Calculated properties

With DFT (PBEsol), we obtain for a neutral Br vacancy in Cs2NaFeBr6 (I4/mmm) (30-atom cell, from the pure elements) (remark: not the ground state) an energy of formation of 0.93 eV.
With WC, we obtain for Agᵢ× in Ag₅PS₄Cl₂ (Cm) (36-atom simulation cell, with respect to the elemental phases) (remark: doubtful: it includes the strain energy of another functional's geometry) an energy of formation of 1.35 eV.
With WC, we obtain for Nᵢ× in ordered YSc₂.₅Ga₀.₅N₄ (C222) (32-atom simulation cell, with respect to the elemental phases) (remark: doubtful: it includes the strain energy of another functional's geometry) an energy of formation of 1.42 eV.
With PET-OMat-S (machine-learned potential), we obtain for Vac_Ti× (site 2 of 2) in ZrTi₄NbN₆ (P2/m) (24-atom simulation cell, with respect to the elemental phases) an energy of formation of 2.75 eV.
With MACE-MPA-0 (machine-learned potential), we obtain for Vac_N× (site 4 of 4) in ordered Sc₀.₈₇₅Al₀.₁₂₅N (Pmmm) (32-atom simulation cell, with respect to the elemental phases) an energy of formation of 3.14 eV.
With SG4, we obtain for Ga_Ti× in ordered Hf₀.₅Ti₀.₅NiCuGa (P4̄m2) (32-atom simulation cell, with respect to the elemental phases) (remark: doubtful: it includes the strain energy of another functional's geometry) an energy of formation of 1.30 eV.
With DFT (r2SCAN), we obtain for a neutral O vacancy (site 6 of 6) in La2YScO6 (Pm) (30-atom cell, from the pure elements) an energy of formation of 6.63 eV.
With DFT (LDA), we obtain for a neutral O interstitial in Nb5Ge3 (P63/mcm) (32-atom cell, Ge-rich) (remark: doubtful: it includes the strain energy of another functional's geometry) an energy of formation of -5.08 eV.
Calculations on Vac_Ir× (5-fold site) in ThIr₂Ge₂ (P4/nmm) (40-atom simulation cell, with respect to the elemental phases) with DFT (r2SCAN) yield an energy of formation of 1.96 eV.
Calculations on Vac_In× (site 1 of 3) in Y₂AuIn₈ (P4/mmm) (33-atom simulation cell, with respect to the elemental phases) with DFT (r2SCAN) (remark: doubtful) yield an energy of formation of 0.83 eV.
Calculations on Vac_Sb× (site 3 of 5) in In₇PAsSb₅ (P1) (28-atom simulation cell, with respect to the elemental phases) with mBEEF (remark: doubtful: it includes the strain energy of another functional's geometry) yield an energy of formation of 2.46 eV.
Calculations on Mnᵢ× in CaMnF₆ (R3̄) (32-atom simulation cell, with respect to the elemental phases) with hybrid DFT (HSE06) (remark: doubtful: it includes the strain energy of another functional's geometry) yield an energy of formation of -3.43 eV.